Calculated properties

[BLYP] NiCd3 [Pm-3m]: density of states within about 0.2 eV of the Fermi energy = 0.424 states/eV per atom, mean Fermi speed = 8.550 10⁵ m/s
[HSE06] inverse Heusler Fe2CoGe: density of states within about 0.4 eV of the Fermi energy = 0.534 states/eV per atom, spin polarisation near the Fermi level = -50.41 %, max. atomic spin moment ms = 3.026 Bohr magnetons